r²SCAN predicts that fluorite-type PtGa2 (space group Fm-3m) has a formation energy of -0.63 eV atom⁻¹.

r²SCAN+rVV10 predicts that Hg2NpO4 (space group C2/c) has a formation energy of -1.76 eV atom⁻¹.

r²SCAN gives Zr6Ru7Ga16 (space group Fm-3m) a formation energy of -0.52 eV atom⁻¹.

revTPSS predicts that Co4Pd3 (space group I4/mmm) has a formation energy of 0.03 eV atom⁻¹.